| Formula | Symmetry | System | Functional | Remark | Workfunction [eV] |
|---|---|---|---|---|---|
| WVO4(0 1 0) surface | Pmn21, #31 | film thickness 9.4 Å | DFT-HSE06 | - | 5.97 |
| Hf3SiN(1 1 0) surface | Cmcm, #63 | film thickness 12.9 Å | DFT-PBEsol | - | 3.70 |
| MgZrPd2 | - | (110) film, thickness ~9 Å, Zn replacing the outermost Mg atoms | DFT-PBEsol | - | 4.19 |
| MgPdGa(1 0 0) surface | Pnma, #62 | film thickness 11.6 Å | DFT-HSE06 | - | 3.72 |
| InBiO2 | - | (10-10) film, slab thickness of about 9 Å, indexed in the ordered cell, Bi atoms nearest the surface replaced with As | rev-vdW-DF2 | - | 4.60 |
| PtNi2Cu3 | Cm | (010) surface, 7.8 Å film | BEEF-vdW | - | 4.81 |
| BaCuGa2(0 0 1) surface | Cmcm, #63 | film thickness 14.2 Å | DFT-r2SCAN | - | 3.01 |
| CaLaSi2(0 0 1) surface | Cmcm, #63 | film thickness 9.8 Å | GAM | - | 3.63 |
| TiIrPdCu(1 1 0) surface | F-43m, #216 | film thickness 10.7 Å | rev-vdW-DF2 | - | 4.92 |
| ReTe2 | Pa-3 | (001) surface, 6.5 Å film | DFT-r2SCAN | - | 4.09 |
| MgV5Ru6 | Immm | (001) surface, 6.3 Å film | HSE12s | - | 4.99 |
| CoFe(1 1 0) surface | Pm-3m, #221 | film thickness 9.9 Å | DFT-r2SCAN | - | 4.93 |
| TiCo | - | (001) film, thickness t ≈ 8 Å | HSE12 | - | 4.53 |
| TaNbWMo(1 1 0) surface | P4mm, #99 | film thickness 6.8 Å | r2SCAN+SOC | - | 4.74 |
| MgZrNi2 | - | (010) film, slab thickness of about 10 Å, indexed in the ordered cell, Mg atoms nearest the surface replaced with Zn | DFT-PBEsol | - | 3.92 |
| W2C | - | (11-20) film, about 10 Å thick | DFT-r2SCAN | - | 3.82 |
| Pt2Au(1 1 0) surface | I4/mmm, #139 | film thickness 4.0 Å | BEEF-vdW | - | 5.82 |
| La2NiAgZn(0 0 1) surface | P21/m, #11 | film thickness 6.9 Å | r2SCAN+rVV10 | - | 3.02 |
| ScNi(1 1 0) surface | Pm-3m, #221 | film thickness 13.3 Å | TM | - | 3.66 |
| Zr8N3O2(1 1 0) surface | C2/m, #12 | film thickness 16.5 Å | vdW-DF3-opt2 | - | 3.38 |
| Co2PdNi4 | R3m | (11-20) surface, 3.8 Å film | DFT-r2SCAN | - | 4.40 |
| MnCoPtGa | - | (110) film, thickness t ≈ 8 Å | DFT-HSE06 | - | 4.70 |
| Sr2Rh(3 1 1) surface | Fm-3m, #225 | film thickness 10.9 Å | HISS | doubtful: the cells may differ in a second way, such as a distortion that only some of them made, so their differences needn't come from the stated change | 2.48 |
| ZrAuGa | - | (110) film, thickness ~13 Å, Tl replacing the outermost Ga atoms | DFT-r2SCAN | - | 4.47 |